Simulation summary

With DFT-PBE, we obtain for WCoSi (Cmcm) a formation enthalpy of -0.41 eV/atom.
Calculations on sulvanite Cu3NbSe4 (P-43m) with the RPA on the volume (on PBEsol's orbitals) yield a RPA equilibrium volume of 22.48 A^3/atom.